rev-vdW-DF2//r2SCAN+rVV10 gives HCl adsorbed on fluorinated α-Al2O3(0001), with 5.1 terminal F and 5.1 bridging F per nm² (coverage 0.73 per nm², intact) (remark: not checked against measurements) an E$_{slab}$+ads − E$_{slab}$ − E$_{ads}$,free of -0.34 eV.
RPBE//rev-vdW-DF2 predicts that Cl(ads) on Mo(110) predosed with O to 10.7 atoms per nm² (1.12 nm² surface supercell) (remark: the same calculation in rev-vdW-DF2 missed its lab check on clean surfaces; the layer has a lower arrangement that the search missed) has a chemisorption or physisorption energy (negative if bound) of -3.34 eV and a ΔΔE_ads vs. clean surface (positive = weaker binding) of 0.49 eV.
CCSD(T)-corrected RPA+rSE//r2SCAN+rVV10 gives pyridine adsorbed on bare β-Si3N4(0001) (molecular adsorption, coverage 0.67 nm⁻²) (remark: not checked against measurements; the surface is metastable, as it has a lower form) an E$_{slab}$+ads − E$_{slab}$ − E$_{ads}$,free of -5.04 eV.
rev-vdW-DF2//r2SCAN+rVV10 gives SiMe3(OH) adsorbed on Si(100)-(2×1), with one Cl on each dimer atom (molecular adsorption, coverage 0.85 nm⁻²) (remark: not checked against measurements) an E$_{slab}$+ads − E$_{slab}$ − E$_{ads}$,free of -0.28 eV.
ωB97M-V//r2SCAN+rVV10 predicts that pyrrole adsorbed on 4H-SiC(0001), with one OH on each top Si atom (molecular adsorption, coverage 1.02 nm⁻²) (remark: not checked against measurements; an idealized termination) has an E$_{slab}$+ads − E$_{slab}$ − E$_{ads}$,free of -0.49 eV.
r2SCAN+rVV10//rev-vdW-DF2 predicts that CH$_{3}$CCH on the (211) surface of rhodium (remark: the same calculation in rev-vdW-DF2 missed its lab check; the slab's lower magnetic state isn't used) has a chemisorption or physisorption energy (negative if bound) of -3.47 eV and a formation energy with CH$_{4}$(g) and H$_{2}$(g) as reference states of 1.84 eV.
r2SCAN+rVV10 predicts that MoO$_{2}$Cl$_{2}$ on O-terminated TiN(111), with a full O layer occupying the next N layer's sites (molecular adsorption, coverage 1.08 nm⁻²) (remark: not checked against measurements; an idealized termination; a bond of the surface opens) has an E$_{slab}$+ads − E$_{slab}$ − E$_{ads}$,free of -1.21 eV.
ωB97M-V//r2SCAN+rVV10 predicts that Ti(OMe)4 adsorbed on bare Ge(100), with buckled dimers (p(2×2)) (coverage 0.78 per nm², intact) (remark: the same calculation in r2SCAN+rVV10 missed its lab check; counts from the monomer, though the vapour can be largely dimers) has an E$_{slab}$+ads − E$_{slab}$ − E$_{ads}$,free of -1.61 eV.
rev-vdW-DF2//r2SCAN+rVV10 gives HfCp2Me2 adsorbed on amorphous Si2N2O with 1.7 NH2, 3.4 OH and 3.4 NH per nm² (molecular adsorption, coverage 0.85 nm⁻²) (remark: not checked against measurements; one small patch, and a learned potential made the glass; the surface is metastable, as it has a lower form) an E$_{slab}$+ads − E$_{slab}$ − E$_{ads}$,free of -0.81 eV.
rev-vdW-DF2 predicts that CH3 adsorbed on Si-terminated MnP-type RhSi(011) (axes b < a < c) (remark: this method missed its lab check) has a chemisorption or physisorption energy (negative if bound) of -2.63 eV and a formation energy with CH$_{4}$(g) and H$_{2}$(g) as reference states of -0.17 eV.
rev-vdW-DF2 gives SiH$_{3}$F on Si-terminated tetragonal MoSi$_{2}$(112) (remark: this method missed its lab check) a chemisorption or physisorption energy (negative if bound) of -0.29 eV and an energy of formation from HF(g), SiH$_{4}$(g) and H$_{2}$(g) of -1.39 eV.
RPA@PBEsol//r2SCAN+rVV10 gives HCl adsorbed on α-cristobalite SiO2(101) with 4.9 Si-H per nm² (coverage 0.61 per nm², intact) (remark: not checked against measurements) an E$_{slab}$+ads − E$_{slab}$ − E$_{ads}$,free of -0.17 eV.